Calculations on an In atom (bonded to 5 O; 3.59 Å from the defect) at an O vacancy holding two H (charge 0; as two H on metals; the missing O was bonded to 3 In and 1 Zn; nearest metals In at 2.0 Å, In at 2.5 Å, Zn at 2.5 Å, In at 2.7 Å and In at 2.8 Å) in amorphous indium gallium zinc oxide with an atomic ratio of In:Ga:Zn = 5:1:3 with DFT-r2SCAN (remark: not checked against measurements; a learned potential made the glass; includes a lasting rearrangement of the glass; with the core hole its sign may differ) yield an In 1s BE shift (initial state only) vs. mean In BE of the defect-free film of 0.36 eV and a change in the atom's initial-state In 1s binding energy on introducing the defect of 0.17 eV.

Calculations on Si-terminated TiSi(210) (lattice constants b < c < a) with adsorbed SiBr<sub>3</sub> with rev-vdW-DF2 (remark: some starts fell apart, so it may be short-lived) yield a shortest adsorbate-to-substrate Br–Ti bond distance of 2.66 angstrom, a shortest adsorbate-to-substrate Si–Ti bond distance of 2.49 angstrom and a longest intra-adsorbate Br-Si bond length of 2.48 angstrom.

With optB88-vdW//r2SCAN+rVV10, we obtain for PCl3 adsorbed on methylated amorphous SiO<sub>2</sub> as a model for SiOCH, with 2.8 Si–CH<sub>3</sub> nm⁻² and 1.4 OH nm⁻² (1.45 nm² cell) (remark: not checked against measurements; one patch of a glass that a learned potential made; the slab may have a lower form) an E<sub>ads</sub> of the molecule (negative = bound) of -0.70 eV.

With DFT-r2SCAN, we obtain for a free-standing 1.24 nm thick (100) film of CoSi2 (Fm-3m) (9 atomic layers, both faces Si-terminated, with 7.1 H atoms/nm² adsorbed in an ordered layer on the top face) a relaxed interlayer distance between layers 1 and 2 from the top of 1.261 angstrom, a relaxed interlayer distance between layers 2 and 3 from the top of 1.382 angstrom and a relaxed interlayer distance between layers 3 and 4 from the top of 1.310 angstrom.

With ωB97X-D3(BJ), we obtain for the gas-phase reaction Al(CH3CH(CH3)O)(CH3)2 + Si(O)(OSiH3)3 → Al(CH3CH(CH3)O)(CH2)(CH3) + Si(OH)(OSiH3)3 (second reactant: a molecular model of a non-bridging oxygen, which is an Si-O radical; surface modeled: silica) a q_Al (Hirshfeld, product 1) of 0.58 e, a length of the newly formed O–H bond in the second product of 0.96 angstrom, a BO_Mayer(O–H) of the new bond in product 2 of 0.93 and a partial atomic charge (Hirshfeld) of the reaction-center O in product 2 of -0.31 e.

With RPBE//rev-vdW-DF2, we obtain for the conversion of adsorbed Al(CH<sub>3</sub>)<sub>3</sub> and adsorbed CuCl into adsorbed Al(CH<sub>3</sub>)<sub>3</sub>Cl and adsorbed Cu on Al-terminated θ-CuAl<sub>2</sub>(001) (remark: this method puts whole depositions too far uphill; the surface itself rearranges) a reaction energy at infinite separation of the adsorbed species of 0.11 eV.

Calculations on interstitial Mo in diamond cubic Si (Fd-3m) (neutral) with DFT-PBEsol (remark: from a small supercell, whose images affect the defect strongly) yield an isotropic on-site force constant of Mo of 15.1 eV/Å².

Calculations on the Ba<sub>2</sub>ZrO<sub>4</sub> member of the Ruddlesden-Popper homologous series ((001) film at +2% biaxial strain, space group P42/ncm, the ideal Ruddlesden-Popper cell's axes a ≤ b) with r2SCAN+rVV10 (remark: this method missed its lab check; r2SCAN+rVV10 missed a lab check of how strain shifts anatase's soft mode) yield a soft-mode wavenumber along a of 85 cm⁻¹, a frequency of the b-polarised soft phonon of 85 cm⁻¹, a soft-mode frequency along the c axis of 160 cm⁻¹, a proportion of the ionic dielectric response along a arising from the soft phonon of 0.80, a Δε<sub>soft</sub>/ε<sub>ion</sub> along b of 0.80 and a c-axis soft-mode contribution normalized to the c-axis ionic dielectric constant of 0.44.

Calculations on the SiHCl<sub>3</sub>* → SiHCl<sub>2</sub>* + Cl* step on the Si-terminated IrSi(011) slab (axes b < a < c) with RPBE//rev-vdW-DF2 (remark: the path may rise further; only an estimate, as no saddle converged) yield an apparent activation energy relative to the gas-phase reactant of 0.42 eV.

With r2SCAN with HSE06 band edges, we obtain for a titanium-for-aluminum substitution (Ti<sub>Al</sub>) in YAl<sub>3</sub>N<sub>4</sub> (Cm) (an ordered alloy, on the 2a site with 4 N neighbours at a mean 1.95 Å) (remark: a further charge may be stable; this method missed its lab check) a most positive stable charge state of 1 e and a lowest stable charge state of 0.00 e.

Calculations on the gas-phase reaction of Mn(OH) with a free electron to produce Mn and the OH⁻ anion with ωB97M-V//ωB97X-D3(BJ) (remark: not checked against measurements) yield a 0 K thermochemical threshold energy of 1.39 eV.

Calculations on [Ga(NH<sub>3</sub>)<sub>6</sub>]³⁺(aq) (octahedral, singlet) with ωB97M-V/SMD//B3LYP-D4 with no outer waters yield a Ga–N(ammine) Wiberg bond order of 0.43.

With r2SCAN+rVV10, we obtain for a Cl atom (bonded to Ti) of intact adsorbed TiCl4 on clean NiSi(010) surface (indexed in Pnma with b as the shortest axis) (coverage 0.89 per nm²) (remark: the thin slab distorts; the surface is metastable, as it has a lower form; may be in another magnetic state; at best metastable, as a reacted form is lower) a bond length d(Cl-Ti) of 2.20 angstrom and a height above the topmost non-hydrogen atom of the adsorbate-free surface of 3.8 angstrom.

Calculations on the exchange of a solute V atom with a neighboring Ru vacancy in Ru (P6<sub>3</sub>/mmc) (2.7 Å jump with fractional vector 1, 1, 0) with RPBE (remark: not checked against measurements) yield a migration barrier of 1.29 eV.

With r2SCAN with semicore states, we obtain for an In atom (bonded to 6 O at 2.11 to 2.25 Å) in amorphous indium zinc oxide with an atomic In:Zn ratio of 1:2 (defect-free, quenched sample 1) (remark: such values missed their lab check, which had only other elements; a learned potential made the glass) an indium-115 quadrupolar coupling C_Q of -182 MHz.

Calculations on a hydrogen-for-nitrogen substitution (H<sub>N</sub>) in hexagonal InN (charge +2, no free-carrier scattering, 1e20 defects/cm³) with PBEsol (partly with r2SCAN force constants) + T-matrix and Boltzmann transport (remark: the same calculation in r2SCAN missed its lab check on dopants that give free carriers; the defect's scattering is probably a little low; the host's gap nearly or wholly closes in this functional; rough, as an atom is too loosely held to be harmonic) yield an average rate of phonon scattering by defects at 0.5 THz of 0.043 ns⁻¹, an average rate of phonon scattering by defects at 1 THz of 2.1 ns⁻¹, an average rate of phonon scattering by defects at 1.5 THz of 150 ns⁻¹, an average rate of phonon scattering by defects at 2 THz of 51 ns⁻¹, an average rate of phonon scattering by defects at 3 THz of 61 ns⁻¹ and an average rate of phonon scattering by defects at 4 THz of 55 ns⁻¹.

With rev-vdW-DF2, we obtain for Mo(cyclo[CCHCHCHCHCH]) adsorbed on Si-terminated tetragonal MoSi2(112) (remark: this method missed its lab check) an energy of formation from Mo(s), CH<sub>4</sub>(g) and H<sub>2</sub>(g) of 4.83 eV.

Calculations on one CH4 molecule in hydrogenated amorphous silicon carbonitride (SiCN:H) with 39% H (modelled as Si36N22C28H54) (at one cell's bottleneck, in a ring of 12 Si, 5 C and 7 N atoms, centred 1.4 Å from the nearest atom of the undisturbed glass, closest contact H to H 1.85 Å, at the transition state) with r2SCAN+rVV10 (remark: the glass is a bond-switching model) yield a q<sub>Bader</sub>(molecule) of -0.02 e, a greatest distance between bonded atoms of the molecule of 1.092 angstrom, a max. atomic displ. (host atoms) of 1.24 angstrom and a glass strain energy of 0.94 eV.

Calculations on the reaction Al(acac)* + F* + Sn(acac)2(g) → Al(acac)2* + SnF(acac)(g) at a top Al atom (originally bonded to 5 F) on α-AlF<sub>3</sub>(11-20) (1.39 nm² cell) with HSE06-D3(BJ)//r2SCAN+rVV10 (remark: not checked against measurements; a state may be metastable) yield a reaction energy of ligand uptake of -0.57 eV.

Calculations on the band of the symmetric Hf-Cl stretch of Cl bonded to Hf (one mode per cell) at the reacting site after the step Ge-H* + HfCl4 → Ge-HfCl3* + HCl on Ge(100)-(2×1), with one H on each dimer atom (1.3 nm² cell) with DFT-PBEsol (remark: the product may have lower forms) yield a harmonic vibrational wavenumber ν̃ of 377 cm⁻¹.

With transition-state theory on RPBE-D3(0) on r2SCAN+rVV10 geometries, we obtain for a pristine free-standing h-BN monolayer with one S atom on its surface (remark: not checked against measurements; bonds of the sheet break open; the atom probably desorbs more easily than it passes; rough, by a factor of ten or more; no tunnelling) a base-10 logarithm of the through-sheet barrier-crossing rate in s⁻¹ (from the landing position, 25 °C) of -88.2 and a base-10 logarithm of the through-sheet barrier-crossing rate in s⁻¹ (from the landing position, 400 °C) of -32.4.

With DFT-r2SCAN, we obtain for Ru substituting for Cu at the (111) coherent twin boundary in Cu (Fm-3m) a net atomic charge of Ru from Bader analysis, site nearest the fault plane of -0.24 e, a nearest-neighbor distance of Ru on the site nearest the fault plane of 2.554 angstrom, a ruthenium Bader net charge away from the fault (bulk-like site) of -0.24 e, a nearest-neighbor distance of Ru far from the fault of 2.556 angstrom and a relaxation volume far from the fault of 3.0 Å^3.

Calculations on a Ga atom (neighbours O at 1.80, 1.85, 1.88 and 1.97 Å; nearest metal Zn at 2.94 Å; 4.08 Å from the defect) at an O vacancy (charge +1; the missing O was bonded to 2 In, 1 Ga and 1 Zn; nearest metals Ga at 1.8 Å, Zn at 2.3 Å, In at 2.4 Å, In at 3.1 Å and Ga at 3.7 Å) in amorphous InGaZnO<sub>4</sub> with a low mass density of 5.24 g cm⁻³ with LAK on r2SCAN geometries (remark: not checked against measurements; a learned potential made the glass; the isotropic part lacks core polarization; this form is never the stable one in HSE06) yield a ⁶⁹Ga isotropic hyperfine coupling constant of 77.5 MHz, a smallest-magnitude principal value of the ⁶⁹Ga hyperfine tensor of 72.1 MHz, a gallium-69 principal hyperfine parameter A of intermediate magnitude of 73.0 MHz and a largest-magnitude principal value of the ⁶⁹Ga hyperfine tensor of 87.2 MHz.

Calculations on reacted AlCl3 (split into AlCl2 (on O) and Cl (on Mo)) on Mo(110) surface with a 1/2 ML (2×1) oxygen overlayer in threefold sites (coverage 0.89 per nm²) with r2SCAN on r2SCAN+rVV10 geometries (remark: other products may be lower) yield a post-adsorption work function φ of 5.44 eV.

With transition-state theory on r2SCAN-D4//PBE0-D3(BJ), we obtain for the gas-phase reaction Al(NMe2)3 + H2O → Al(NMe2)2(OH) + HNMe2 (remark: not checked against measurements; the saddle lies below the separated products; the reactants first form a complex; the barrier from the reactants' complex may be much higher; at the collision or kT/h limit) a log10 k<sub>eff</sub> (s⁻¹) per molecule at 100 Pa co-reactant pressure and 300 °C of 6.9 and a log10 k<sub>eff</sub> (s⁻¹) per molecule at 100 Pa co-reactant pressure and 400 °C of 6.9.

Calculations on an O atom (bonded to 2 In, 1 Ga and 1 Zn at 2.02 to 2.25 Å) in amorphous indium gallium zinc oxide with an atomic ratio of In:Ga:Zn = 2:1:3 (defect-free, quenched sample 2) with LAK on r2SCAN geometries (remark: such values missed their lab check; a learned potential made the glass) yield a ¹⁷O quadrupole coupling C_Q (eQV_zz/h) of -1.85 MHz.

With r2SCAN+rVV10//rev-vdW-DF2, we obtain for splitting of chemisorbed SiH<sub>3</sub>I into adsorbed SiH<sub>3</sub> and an iodine adatom on Si-terminated NiSi<sub>2</sub>(111) (remark: the same calculation in rev-vdW-DF2 missed its lab check) a reaction barrier measured from the adsorbed reactant of 0.35 eV and an apparent activation energy relative to the gas-phase reactant of -0.04 eV.

Calculations on a surface Al atom (bonded to 8 Al, and to O of the adsorbate; 0.3 Å above the adsorbate-free surface's top heavy atom; one of 2 alike) beside intact adsorbed acetic acid on pristine aluminum (111) substrate (coverage 0.91 per nm²) with r2SCAN on r2SCAN+rVV10 geometries yield a Bader charge on Al in the ground state of 0.78 e, an Al Bader charge (core-hole state, incl. hole charge) of -0.46 e and a highest minus lowest initial-state Al 2p3/2 core-level shift (CLS) among like atoms of 0.30 eV.

Calculations on a hafnium–oxygen divacancy (V<sub>Hf</sub>–V<sub>O</sub>) in hafnon (HfSiO<sub>4</sub>) (charge -3, spin 1/2, about Cs symmetry, nucleus: O with 1 Si at 1.63 Å and 2 Hf at 2.12 to 2.29 Å, 3.31 Å from the atom with the most spin, mean of 2 alike) with DFT-HSE06 yield a smallest-magnitude principal value of the ¹⁷O hyperfine tensor of -1.46 MHz, an oxygen-17 hyperfine interaction tensor eigenvalue with the middle absolute value of -1.60 MHz, a principal component of A(¹⁷O) with the largest absolute value of -5.33 MHz and a core contribution to the ¹⁷O Fermi contact term of 0.79 MHz.

With DFT-HSE06, we obtain for O vacancy close to the Al<sub>0.25</sub>Ga<sub>0.75</sub>N(0001)/Al<sub>2</sub>O<sub>3</sub> interface (1.7 Å into the amorphous Al2O3 from interface 2, the N face, (000-1), of Al0.25Ga0.75N against Al2O3, at a site bonded to 3 Al) (remark: one site in one model; the defect moves or rebonds away from this site; a lower structure may be missing; this method missed its lab check) a (+2/0) charge transition level above the VBM of Al<sub>0.25</sub>Ga<sub>0.75</sub>N of 2.56 eV, a trap level (+2/0) below E<sub>C</sub> of Al<sub>0.25</sub>Ga<sub>0.75</sub>N of 1.15 eV, a Fermi level above the amorphous Al<sub>2</sub>O<sub>3</sub> VBM at which charge states +2 and 0 have equal formation energy of 3.45 eV and an E<sub>CBM</sub>(a-Al<sub>2</sub>O<sub>3</sub>) − ε(+2/0) of 1.98 eV.

With ωB97M-V//r2SCAN+rVV10, we obtain for the reaction OH* + H* → H2O(g) (recombinative desorption) at two neighbouring top atoms (Ga-OH and Ga-H) on (0001) surface of GaN, hydrogen-terminated away from the reaction site (H on three top atoms in four, 1.05 nm² cell) (remark: not checked against measurements) an energy of reaction to the separated products of 3.07 eV, a ΔE<sub>rxn</sub> (adsorbed products, before desorption) of 1.71 eV and a product desorption energy of 1.36 eV.

Calculations on the F⁻ + CH<sub>3</sub>CHF⁺ ion-pair channel of gas-phase CH<sub>3</sub>CHF<sub>2</sub> under electron impact (parent molecule: 1,1-difluoroethane) with B2GP-PLYP-D3(BJ)//ωB97X-D3(BJ) (remark: not checked against measurements) yield a 0 K thermochemical threshold energy of 9.58 eV.